Computed values

According to rev-vdW-DF2, an ordered monolayer of the carboxylic acid C13H23F3O2 (R-COOH → RCOO* + H*, R = 12,12,12-trifluorododecyl, H* on a surface anion) on bare (-111) surface of the monoclinic polymorph of ZrO2 (4.51 molecules per nm², 2 per cell) (remark: this kind of calculation missed its lab check; such changes were mostly too negative) has a change in work function on coating (the step in the vacuum level, with no band bending) of 1.43 eV.

At the optB88-vdW on rev-vdW-DF2 geometries level, an ordered monolayer of the phosphonic acid C11H26NO3P (R-PO(OH)2 → RPO3H* + ½ H2, R = 11-aminoundecyl) on (100) face of bare copper (4.51 molecules per nm², 2 per cell) (remark: this kind of calculation missed its lab check; such changes were mostly too negative; noisy by about 0.05 eV) shows a change in work function on coating of -0.28 eV.